{"compound": "Si2CN4", "space_group": "Aea2, no. 41", "system": "iron dopant on a carbon site (FeC)", "method": "DFT (r2SCAN)", "unpaired-spin count for q = -3": 3, "on-site magnetic moment of Fe in the -3 charge state, integrated over the PAW sphere [μ_B]": 2.76}